{"formula": "ZnNa₂O₂", "sg": "#72", "xc": "r2SCAN", "formation enthalpy [eV atom⁻¹]": -1.51, "expt.": "ZnNa2O2 (phase not stated): formation enthalpy -188 kcal/mol (298 K)"}